First-principles data

| Crystal | Theory | Remark | 0 K bond dissociation energy [eV] |
|---|---|---|---|
| gas-phase dissociation Ti(C5Me5)(OMe) → Ti(C5Me5) + OCH3 | r2SCAN-D4//ωB97X-D3(BJ) | not checked against measurements; a ground state's spin is unsure | 4.88 |